According to r2SCAN meta-GGA, Al15 Er4 Y1 (R-3m) has a CIE 1976 lightness of 83, an a* value of 1, a colour coordinate b* of 0.00 and a CIE 1976 a,b chroma of 1.

According to r2SCAN meta-GGA, Al1 In1 Mg5 (C2/c) has a CIE 1976 lightness of 94, an a* value of 0.00, a colour coordinate b* of -1 and a CIE 1976 a,b chroma of 1.

According to r2SCAN meta-GGA, Co3 Mg1 Si7 (R-3c) has a CIE 1976 lightness of 77, an a* value of -2, a colour coordinate b* of 1 and a CIE 1976 a,b chroma of 2.

According to r2SCAN meta-GGA, Ag1 Au3 Pt1 (C2/c) has a CIE 1976 lightness of 80, an a* value of 1, a colour coordinate b* of 4 and a CIE 1976 a,b chroma of 4.

At the r2SCAN meta-GGA level, Co2 Ga1 Zn1 (I4/mmm) shows a CIE 1976 lightness of 77, an a* value of -1, a colour coordinate b* of 5 and a CIE 1976 a,b chroma of 5.

At the r2SCAN meta-GGA level, As1 Se3 Ta3 (P6_3/m) shows a CIE 1976 lightness of 70, an a* value of 1, a colour coordinate b* of 6 and a CIE 1976 a,b chroma of 6.

According to r2SCAN meta-GGA, CaY2Ga9 (P4/mmm) has a CIE 1976 lightness of 90, an a* value of -1, a colour coordinate b* of 1 and a CIE 1976 a,b chroma of 2.

At the r2SCAN meta-GGA level, B1 Sc6 Sn2 (Fm-3m) shows a CIE 1976 lightness of 75, an a* value of -1, a colour coordinate b* of 3 and a CIE 1976 a,b chroma of 3.

At the r²SCAN+rVV10 level, Cu1 Fr2 O2 (I4/mmm) shows a CIE 1976 lightness of 56, an a* value of 7, a colour coordinate b* of 43 and a CIE 1976 a,b chroma of 44.

According to r2SCAN meta-GGA, Ag1 Sr8 (I4/mmm) has a CIE 1976 lightness of 86, an a* value of 0.00, a colour coordinate b* of 11 and a CIE 1976 a,b chroma of 11.

At the r²SCAN+rVV10 level, Rh1 Te1 Y3 (P2_1/m) shows a CIE 1976 lightness of 67, an a* value of 3, a colour coordinate b* of -1 and a CIE 1976 a,b chroma of 4.

At the r²SCAN+rVV10 level, CaSb2 (calcium diantimonide) (P2_1/m) shows a CIE 1976 lightness of 79, an a* value of 1, a colour coordinate b* of 2 and a CIE 1976 a,b chroma of 2.

At the r2SCAN meta-GGA level, MnSi2 (P4/mmm) shows a CIE 1976 lightness of 72, an a* value of 1, a colour coordinate b* of 1 and a CIE 1976 a,b chroma of 1.

At the r2SCAN meta-GGA level, Ru1 Y1 Zn2 (P2_1/m) shows a CIE 1976 lightness of 81, an a* value of 0.00, a colour coordinate b* of 5 and a CIE 1976 a,b chroma of 5.

According to r2SCAN meta-GGA, Co1 Fe1 Sn1 Ti1 (F-43m) has a CIE 1976 lightness of 75, an a* value of 1, a colour coordinate b* of -5 and a CIE 1976 a,b chroma of 5.

At the r2SCAN meta-GGA level, Ca2 Mg1 Pd4 Si3 (P-4m2) shows a CIE 1976 lightness of 84, an a* value of -3, a colour coordinate b* of 15 and a CIE 1976 a,b chroma of 16.

According to r2SCAN meta-GGA, Cu1 Ir4 La2 P3 (P-4m2) has a CIE 1976 lightness of 76, an a* value of 0.00, a colour coordinate b* of 3 and a CIE 1976 a,b chroma of 3.

At the r2SCAN meta-GGA level, MgAg5 (Amm2) shows a CIE 1976 lightness of 96, an a* value of -1, a colour coordinate b* of 5 and a CIE 1976 a,b chroma of 5.

At the r2SCAN meta-GGA level, Cu4 Sn1 Y1 (F-43m) shows a CIE 1976 lightness of 88, an a* value of -1, a colour coordinate b* of 7 and a CIE 1976 a,b chroma of 7.

According to r2SCAN meta-GGA, YPd3Ge2 (P63/mmc) has a CIE 1976 lightness of 79, an a* value of 4, a colour coordinate b* of 15 and a CIE 1976 a,b chroma of 16.

According to r2SCAN meta-GGA, Ag1 Au5 Mg6 (Cmmm) has a CIE 1976 lightness of 95, an a* value of -1, a colour coordinate b* of 0.00 and a CIE 1976 a,b chroma of 1.

At the r2SCAN meta-GGA level, Ge1 Pd5 Si1 (P4/mmm) shows a CIE 1976 lightness of 83, an a* value of 2, a colour coordinate b* of 2 and a CIE 1976 a,b chroma of 3.

At the r2SCAN meta-GGA level, Al2 Pd1 V1 (P4/mmm) shows a CIE 1976 lightness of 80, an a* value of -2, a colour coordinate b* of 2 and a CIE 1976 a,b chroma of 3.

At the r2SCAN meta-GGA level, Sc3Pd4Zn4 (Immm) shows a CIE 1976 lightness of 83, an a* value of 0.00, a colour coordinate b* of 10 and a CIE 1976 a,b chroma of 10.